At the r2SCAN level, Ge2 O6 Pt1 (Pbcn) shows a ΔH_f of -1.38 eV per atom.
At the r2SCAN+rVV10 level, ordered Nd2Te0.5Se2.5 (P21/m) shows a ΔH_f of -2.15 eV per atom.
When IrS2 (Pnma) is measured, the formation enthalpy is -34.6 kcal/mol, or -0.5 eV/atom (298 K). At the r2SCAN level, IrS2 (P-1) shows a ΔH_f of -0.42 eV per atom.
According to r2SCANh, RbMgAlH6 (P3m1) has a ΔH_f of -0.17 eV per atom.
According to r2SCAN, Cu1 O40 Sc15 Se8 (P1) has a ΔH_f of -2.61 eV per atom.
At the r2SCAN level, ordered HfGe0.5Si0.5 (Pmma) shows a ΔH_f of -0.76 eV per atom.
According to r2SCAN+rVV10, In3 Na1 Se3 (Pnnm) has a ΔH_f of -0.77 eV per atom.
At the r2SCANh level, Cu15 Li1 Pb1 S32 Sn8 Zn7 (P1) shows a ΔH_f of -0.61 eV per atom.
According to r2SCAN, B8 Cr3 Ni1 O24 Ru4 (P-1) has a ΔH_f of -2.06 eV per atom.
According to HSE06, ThB4O8 (C2/c) has a ΔH_f of -2.86 eV per atom.
At the r2SCAN level, Bi6 C20 In7 Pb6 Te1 Ti8 Tl1 Zr28 (Cm) shows a ΔH_f of -0.75 eV per atom.
According to r2SCAN+rVV10, Hg1 P1 Sb1 (P3m1) has a ΔH_f of 0.12 eV per atom.
According to PBEsol, InGa3Te4 (I422) has a ΔH_f of -0.23 eV per atom.
According to r2SCAN, Be6 Cl4 F12 Si1 (I-43m) has a ΔH_f of -3.02 eV per atom.
According to r2SCAN, tetragonal triiron boride (I-4) has a ΔH_f of -0.15 eV per atom.
At the r2SCAN level, B4 Nd2 Ru5 (Fmmm) shows a ΔH_f of -0.50 eV per atom.
According to r2SCAN, Be4 Ca3 F2 P4 (I4/mmm) has a ΔH_f of -1.61 eV per atom.
When ZnSiAs2 (I-42d) is measured, the formation enthalpy is -92.9 kJ/mol. According to HSEsol, chalcopyrite zinc silicon arsenide (I-42d) has a ΔH_f of -0.28 eV per atom.
At the MS2 level, B2 Nb3 (P4/mbm) shows a ΔH_f of -0.65 eV per atom.
According to r2SCAN+rVV10, SbB4Br4 (P4/nnc) has a ΔH_f of -0.19 eV per atom.
According to r2SCAN, Ge3 Rh5 (P63/mcm) has a ΔH_f of -0.40 eV per atom.
At the r2SCAN level, Br3 Cd2 Li3 Mg1 Te3 (Pmn21) shows a ΔH_f of -1.21 eV per atom.
According to r2SCAN+rVV10, Bi3 Cs1 Pb1 Ti3 (R-3m) has a ΔH_f of -0.36 eV per atom.
At the r2SCAN level, La1 N2 Ti1 (P4/nmm) shows a ΔH_f of -1.68 eV per atom.